{"compound": "monoclinic Ru3Pt4NiAl4", "space_group": "Cm", "method": "TM", "electronic DOS in a window of about ±0.4 eV centered on the Fermi energy [states/eV per atom]": 0.748}
{"compound": "monoclinic Sr2IrAuIn4", "space_group": "Pm", "method": "HSE06", "V/N [Å^3/atom]": 25.1}
{"compound": "orthorhombic Co3Cu2Al8 (110) surface", "space_group": "Cmmm", "system": "13.1 Å film", "method": "v2-sregTM", "electronic DOS in a window of about ±0.2 eV centered on the Fermi energy [states/eV per atom]": 0.427}
{"compound": "orthorhombic ZrI2Cl", "space_group": "Ama2", "system": "Ta_Zr, 1 in 8", "method": "MS-PBEl", "remark": "doubtful: it includes the strain energy of another functional's geometry", "substitution energy E_sub [eV]": 3.08}
{"compound": "cubic Nb", "space_group": "Fd-3m", "method": "r2SCAN", "electronic DOS in a window of about ±0.2 eV centered on the Fermi energy [states/eV per atom]": 0.964}
{"compound": "trigonal HgZn2S2Te", "space_group": "P3m1", "system": "Cl_S (next to 1 Hg and 3 Zn), 1 in 8", "method": "r2SCAN", "cell length a [Å]": 4.186, "unit-cell edge length c [Å]": 10.10, "doped-site bond distance d_avg, averaged over the 4 nearest neighbours [Å]": 2.929, "lattice volume change on a per-atom basis [%]": 4.235}
{"compound": "triclinic CsInBr3 (001) surface", "space_group": "P-1", "system": "8.7 Å film", "method": "LDA", "IP [eV]": 5.93}
{"compound": "Mg9InSn2", "space_group": "P4/mmm", "system": "neutral In-on-Sn antisite, 24-atom cell, from the pure elements", "method": "PET-MAD-S 1.6 (machine-learned potential)", "defect formation energy [eV]": 0.12}
{"compound": "monoclinic Ti2N2Se", "space_group": "C2/m", "method": "r²SCAN-L", "electronic DOS in a window of about ±0.4 eV centered on the Fermi energy [states/eV per atom]": 0.149}
{"compound": "cubic Ta2Co6B", "space_group": "Fm-3m", "method": "r2SCAN", "V/N [Å^3/atom]": 11.0}
{"compound": "monoclinic SrLaGa2 (010) surface", "space_group": "P2_1/m", "system": "6.5 Å film", "method": "r2SCAN", "electronic DOS in a window of about ±0.2 eV centered on the Fermi energy [states/eV per atom]": 0.784}
{"compound": "beta-Ti3Au", "space_group": "Pm-3n", "system": "Ca substituting for Ti, 1 in 24", "method": "LDA", "remark": "doubtful: it includes the strain energy of another functional's geometry", "substitution energy E_sub [eV]": 2.15}
{"compound": "monoclinic MgCd2Zn2O5", "space_group": "Cm", "system": "Hg_Zn (site 2 of 2), 1 in 6", "method": "WC", "remark": "doubtful: it includes the strain energy of another functional's geometry", "substitution energy E_sub [eV]": 2.28}
{"compound": "zircon-type ScVO4", "space_group": "I4_1/amd", "system": "Li_V, 1 in 8", "method": "PBEsol", "net spin magnetization integrated over the cell [Bohr magnetons]": 4, "largest atomic spin magnetic moment [Bohr magnetons]": 0.724}
{"compound": "rhombohedral Mg4PdAu2 (0001) surface", "space_group": "R-3m", "system": "21.9 Å film", "method": "HSE06", "electronic DOS in a window of about ±0.2 eV centered on the Fermi energy [states/eV per atom]": 0.304}
{"compound": "tetragonal Pt3Cu2", "space_group": "P4/m", "method": "r2SCAN", "enthalpy of formation [eV atom⁻¹]": -0.13}